Calculated properties

- Fe4O3F5 [Pc]: r2SCAN+U antiferromagnetic-to-paramagnetic transition temperature 337 K, mean-field transition temperature T_MF 684 K, Curie–Weiss temperature -697 K, bandwidth of the spin-wave dispersion 87 meV, max. magnon speed 22 km/s, slowest magnon speed 9.2 km/s